DFT results

monoclinic lithium barium strontium phosphide Li2BaSrP2 (C2/m) was studied in r²SCAN, where its modulus of rigidity (Hill average) equals 34.65 GPa, its isotropic Young's modulus in the Voigt–Reuss–Hill (VRH) scheme equals 82.52 GPa, its Poisson's ratio from the Hill-averaged bulk and shear moduli equals 0.191, its longitudinal wave velocity of the polycrystalline aggregate equals 5.114 km/s, its shear sound speed (polycrystalline) equals 3.162 km/s and its elastic Debye temperature θ$_{D}$ equals 359.8 K.

Within r²SCAN, As on the Ge site (As$_{\mathrm{Ge}}$) in V$_{4}$GaGe (P4/mmm, #123) (substitution level 1/4) is found to have a density of states N(E) averaged over approximately E$_{F}$ ± 0.4 eV of 0.693 states/eV per atom.

A neutral Nb vacancy (site 4 of 5) in TaNb14Sn (P4/mmm) (32-atom cell) was studied in HSE06, where its density of states N(E) averaged over approximately E$_{F}$ ± 0.4 eV equals 0.823 states/eV per atom.

Within HSE06, the (001) surface of Ti2TaNb8 (C2/m) (12.3 Å film) is found to have an electron work function of 3.66 eV.

Within HSE06, a (001)-oriented surface of AgAl$_{6}$ (I4/mmm, #139) (film 13.7 angstroms in thickness) (remark: doubtful) is found to have an electron work function of 4.32 eV.

Within HSE06, P on the Te site (P$_{\mathrm{Te}}$) (site 4 of 4) in Ge$_{8}$SSe$_{3}$Te$_{4}$ (Pm, #6) (substitution level 1/8) is found to have a computed maximum bandgap in the neighbourhood of the Fermi energy of 0.569 eV and a computed gap between the highest occupied and lowest unoccupied levels of 0.000 eV.

Within r²SCAN, a neutral Ta vacancy (V$_{\mathrm{Ta}}$) (site 2 of 2) in TaWMoP$_{3}$ (Pmm2, #25) (48-atom supercell, elemental reference states) is found to have a formation energy of 3.27 eV.

Within HISS, a (010) slab of AgInTiS$_{3}$ (about 8 Å thick, orientation given in the ordered crystal's axes, with lithium in place of the outermost indium) (remark: doubtful: this k-mesh is coarse for a metal) is found to have an E$_{vac}$ − E$_{VBM}$ of 5.11 eV.

A neutral Pt vacancy (site 2 of 4) in SrPt4ZnSb (P-1) (42-atom cell, from the pure elements) was studied in SOGGA (remark: doubtful: it includes the strain energy of another functional's geometry), where its formation energy equals 2.36 eV.

Within r²SCAN, a neutral Al vacancy (site 4 of 5) in Mo2NiAl9 (P1) (36-atom cell) is found to have a density of states N(E) averaged over approximately E$_{F}$ ± 0.4 eV of 0.446 states/eV per atom.

A (001) slab of BaMgS$_{2}$ (about 9 Å thick, orientation given in the ordered crystal's axes, with lead in place of the outermost barium) was studied in HSE06+BSE, where its E$_{b}$^exc of the direct-exciton ground state equals 0.511 eV and its first bright exciton energy E$_{X}$ equals 1.961 eV.

Within HSE06, a (100)-oriented surface of Zn$_{2}$NBr (Pna2$_{1}$, #33) (film 6.2 angstroms in thickness) is found to have an electron affinity χ of 3.00 eV.